[HSE] Li₂Na₂Cs₄Te₃Se [Fmm2, No. 42] (remark: doubtful: it includes the strain energy of another functional's geometry): energy of mixing from Cs2NaLiTe2 and Cs2NaLiSe2 in the P-4m2 structure = 7.295 meV/atom